First-principles data

Compound, Space group, System, Functional, Remark, Softest optical mode frequency at q = 0 (negative if unstable) [1/cm]
NbPdNO, P4/nmm, -, HSE, -, -401.8
Zr2FeIr, P4/mmm, -, MACE-MPA-0 (machine-learned potential), -, 83.34
Mn2Fe3Ni5, P4/mmm, -, r²SCAN, doubtful: it relaxed to a cell whose proportions differ from the given one's by over 8%, 70.49
Ag4Hg2Si2SeSTe6, P1, -, MACE-MPA-0 (machine-learned potential), -, 22.98
Cd7BeS6Se2, P3m1, -, SevenNet-0 (machine-learned potential), -, 12.78
FrMnSb, P4/nmm, -, GGA-PBEsol, -, 38.07
zirconium silicon telluride, -, "2D sheet, uniaxial ε = +2% along the shortest lattice translation", GGA-PBEsol, -, 65.29
WCuAl, Imma, -, EAM (force field), -, 47.59
Fe3SnSe2, P63/mmc, -, LDA, -, 19.83
Cs2PtTe2, Immm, -, MACE-MPA-0 (machine-learned potential), -, 29.57
KGaSnS4, I-4, -, GGA-PBEsol, -, 67.13
Sc2Ag2Cu2InSn, P-4m2, -, HSE, -, 39.39
Ru3Ga, Fm-3m, -, BEEF-vdW, -, 171.9
K2NbVS4, P-6m2, -, SevenNet-0 (machine-learned potential), -, 49.15
Rb2LiInH6, Fm-3m, -, r²SCAN, -, 99.90
3R-copper indium oxide, -, -1.5% [1-100] uniaxial strain, LDA, -, 118.2
HfNiGe, P-62m, -, PET-OMat-S (machine-learned potential), -, 67.26
Sc5SeP4, R-3m, -, GGA-PBEsol, -, 95.71
Ta4VMo, Amm2, -, MACE-MPA-0 (machine-learned potential), -, 96.57
RuCoCuAl, P4mm, -, PET-OMat-S (machine-learned potential), -, 168.6
Mn6NiAl, Pm-3, -, PET-OMat-S (machine-learned potential), -, 145.1
NbVPd10, C2/m, -, PET-OMat-S (machine-learned potential), -, 67.86
Co5Pd2Ni5, C2/m, -, PET-OMat-S (machine-learned potential), -, 123.7
MgCeNi2P2, P-3m1, -, GGA-PBEsol, -, 80.60